Calculations on rhombohedral lead carbodiimide (PbCN2) (space group R-3m, no. 166) with DFT-PBEsol yield an elastic stiffness coefficient c33 of 150.0 GPa, an elastic stiffness coefficient c44 of 15.55 GPa, a Hill-averaged Poisson ratio of 0.367, a polycrystalline longitudinal sound velocity of 3.840 km s⁻¹, a transverse sound velocity vt of the polycrystalline aggregate of 1.757 km s⁻¹ and a θD from elastic constants of 229.3 K. Calculations on trigonal Zr2TaC2N (space group P-3m1, no. 164) with DFT-PBEsol yield an elastic stiffness coefficient c33 of 493.1 GPa, an elastic stiffness coefficient c44 of 218.7 GPa, an unscreened plasma energy averaged over polarisation directions of 5.870 eV, a bare in-plane plasma frequency ωp,ab of 6.205 eV, an intraband plasma energy for polarisation parallel to the c axis of 5.135 eV and a direction-averaged resistivity scaling figure of merit (ρ0λ) of 10.92 10⁻¹⁶ Ω m².